Simulation summary

r2SCAN run on RbIrS2 (space group R-3m) finished: volume = 21 Å³ per atom
HSE06 run on CaCdAsH (space group P6_3mc), under uniaxial strain of +1.5% in the [11-20] direction finished: calculated band gap = 1.8 eV